Simulation summary

According to r2SCAN, NaHgIn (P-6m2) has a crystallographic density Dx of 7.52 g/cc, a ΔE vs. competing phases of -6 meV per atom and a DOS at the Fermi level of 0.28 per eV per atom.
At the r2SCAN level, GaAl2P3 (Cc) shows an E_f of -0.67 eV atom⁻¹.
According to PBEsol, Ba2Rh3 (P-3m1) has a bulk modulus of 22 GPa.
According to r2SCAN, LiZn2GaS4(110) surface (I-42m) has a γ_surf of 0.57 J/m^2.
At the Boltzmann equation in r2SCAN level, Tb2Hf2O5Se2 (I4/mmm) shows a Wigner coherence term as a fraction of the total lattice thermal conductivity at 300 K (r2SCAN, Boltzmann transport) of 5.20 %, a ratio of κL in the most conductive direction to that in the least conductive at 300 K (Boltzmann transport, r²SCAN) of 2.45, a smallest principal value of the lattice thermal conductivity tensor at 300 K calculated with the r²SCAN functional of 2.73 W/m·K, a mean phonon Γ/ω at 300 K (r2SCAN BTE) of 2.86 % and a directionally averaged lattice thermal conductivity κL at 300 K from the r2SCAN phonon BTE of 5.38 W/m·K.
According to r2SCAN, Ag3CuS2 (I41/a) has a bulk modulus of 43 GPa.
At the at 0 K, r2SCAN+rVV10 level, AgAlGeTe4 (I-4) shows a largest linear electro-optic coefficient at constant strain of 10.67 pm/V, a largest product of refractive index cubed and clamped Pockels coefficient of 347.6 pm/V and a maximum clamped electro-optic figure of merit n³r/ε (ε along the field) of 28.76 pm/V.
At the an independent-particle absorption spectrum (r2SCAN, shifted to HSE06's gap) level, Pb2(BO3)Br (P321) shows a calculated absorption onset offset E_onset − Eg of 0.12 eV, a birefringence at a wavelength of 589 nm of 0.020 and a n(589 nm) of 2.05.
According to r2SCAN0, Sr12Al14O33 (P1) has a calculated minimum direct energy gap of 4.99 eV, a crystallographic density Dx of 3.51 g/cc and a ΔE vs. competing phases of 12 meV per atom.
According to MPB, on r2SCAN with the gap of HSE06, LaSiTe3 (P21/c) has a shortest wavelength with anomalous dispersion in a waveguide of 777 nm.
According to AMSET without the carriers' screening of phonons (r2SCAN's bands fitted to HSE06's, with spin-orbit coupling), RbCuO2 (Cmcm) has a fraction of electron scattering due to polar phonons in the pure crystal at 900 K of 97 %, an n-type power factor anisotropy at 900 K (AMSET, best-axis peak over worst-axis value at the same doping) of 121.2, a peak n-type thermoelectric power factor S²σ at 900 K along the most favorable axis, from AMSET of 14.6 μW/(cm K²), an n-type electrical conductivity from AMSET at a carrier density of 10¹⁹ cm⁻³ and T = 900 K of 1 S/cm and an AMSET-calculated mobility at 900 K for an electron concentration of 10¹⁹ cm⁻³ of 1 cm²/(V s).
According to r2SCAN, cinnabar-type HgSe(11-20) surface (P3221) has a γ_surf of 0.18 J/m^2.
According to Boltzmann equation in r2SCAN+U, with Sr's mass set to 40, SrV2O5 (Pmmn) (temperature: 300, mass of: Sr, mass: 40.0) (remark: without scattering by spins) has a b-axis lattice thermal conductivity κl at T = 300 K from Boltzmann transport theory in r2SCAN+U, with one element assigned a different mass of 8.28 W/m·K and a κph ∥ c (300 K, phonon BTE, r2SCAN+U, mass of one atomic species changed) of 4.66 W/m·K.
According to r2SCAN+U, Mg30CdCoO32 (P4/mmm) has a crystallographic density Dx of 3.88 g/cc and a ΔE vs. competing phases of 14 meV per atom.
At the r2SCAN level, Co3Ni (P63/mmc) shows an average interband ε2 from 800 to 2500 nm of 33.9, a volume-normalized absorption cross-section of a small spherical particle in water, averaged over λ = 700–1350 nm of 3.7 μm² per μm³ and a volume-normalized absorption cross-section of a small spherical particle in water, averaged over λ = 400–700 nm of 10.1 μm² per μm³.
At the r2SCAN level, Ti5Si3 (P63/mcm) shows an E_f of -0.80 eV atom⁻¹. Experiment gives Ti5Si3 (P63/mcm) a formation enthalpy of -138.4 kcal/mol, or -0.7502 eV/atom (298 K).
According to r2SCAN, AlGe(20-21) surface (P63/mmc) (remark: perhaps lowered by a distortion) has a γ_surf of 0.20 J/m^2.
At the r2SCAN level, LiCa3Sb (Cmcm) shows a resistivity–mean free path product of 28.7 10⁻¹⁶ Ω m², a resistivity–mean free path product along the most favorable axis of 25.8 10⁻¹⁶ Ω m², a resistivity scaling figure of merit ρ0 × λ (worst axis) of 36.8 10⁻¹⁶ Ω m² and a transport spin polarization (negative if minority spins dominate) of 0.00 %.
At the r2SCAN level, Gd2Ti2O5Te2 (I4/mmm) (remark: the magnetic order is undecided) shows a maximum on-site magnetic moment of 6.90 μ_B, a magnetic polarization J of 0.00 T and an energy by which FM order is favored over the best competing order of -3 meV per magnetic atom.
According to r2SCAN, YNi4Ge2 (Pnma) has a modulus of rigidity (G) of 42 GPa and a Young's modulus E of 114 GPa.
According to a learned potential, harmonic, on a structure that the potential relaxed and DFT didn't, langasite-type Sr3Fe3TaSi2O14 has a lowest zone-center optical phonon frequency (MLIP, imaginary shown as negative) of 50 cm-1, a highest Γ-point phonon frequency without LO-TO splitting (machine-learning potential) of 994 cm-1, a phonon ω_min over cell-doubling q (ML potential, < 0 if imaginary) of 47 cm-1, a most negative phonon frequency (MLIP, 0 if no imaginary modes) of 0 cm-1, an upper limit of the phonon spectrum predicted by an ML potential of 1028 cm-1 and an average vibrational frequency calculated with a machine-learned force field of 390 cm-1.
According to PBEsol, LaPtIn (P-62m) has a net magnetic moment μ of 0.00 μB/atom.
At the HSE06 level, Li2Ti12O25 (P1) shows a calculated VBM–CBM gap of 4.61 eV.
According to HSE06, SrZnCl4 (I41/a) has a calculated minimum direct energy gap of 6.06 eV.
According to r2SCAN+rVV10, Zn4TeS3 (Pmn21) has a crystallographic density Dx of 4.73 g/cc, a ΔE vs. competing phases of 35 meV per atom and a cohesive energy per atom of 3.14 eV atom⁻¹.
At the r2SCAN+U level, MnPd3O6 (P2/m) (remark: the magnetic order is undecided) shows a maximum on-site magnetic moment of 2.68 μ_B, a magnetic polarization J of 0.33 T, an absolute spin polarisation at the Fermi level of 10 % and an energy by which FM order is favored over the best competing order of 1 meV per magnetic atom.
According to Boltzmann equation in r2SCAN+U, Ba3Sr5MnTi7O24 (Cm) has a mean relative phonon linewidth at 300 K (BTE, r2SCAN+U) of 4.03 %.
According to r2SCAN+rVV10, Ca2MgAs2 (Cmc21) has a net magnetic moment μ of 0.00 μB/atom.
At the Slack's formula on r2SCAN's elastic constants level, InSbO4 (P21/c) shows a κL (Slack, 300 K) of 10.25 W/m·K.
At the r2SCAN level, ZnIn5S8 (F-43m) shows a modulus of rigidity (G) of 19 GPa and a Young's modulus E of 53 GPa.
According to r2SCAN, YZnAsO (P4/nmm) has a max. principal κL (300 K, BTE, r2SCAN) of 6.54 W/m·K and a r2SCAN isotope effect P = (κ_pure − κ_nat)/κ_nat on the lattice thermal conductivity at 300 K of 0.55 %.
According to r2SCAN, 211 MAX phase Ta2AlC has a ρph(300 K) along the best-conducting direction (r2SCAN) of 9.75 micro-ohm cm, a ratio of the largest to the smallest principal resistivity calculated with r2SCAN of 5.43, a r2SCAN electron-phonon resistivity at 77 K in the Ziman approximation of 1.75 micro-ohm cm, a temperature coefficient of the phonon-limited resistivity at 300 K in r2SCAN of 0.409 % per K, a Drude relaxation time at 300 K (r2SCAN) of 14.5 fs and a plasma energy ħω_p (r2SCAN) of 5.02 eV.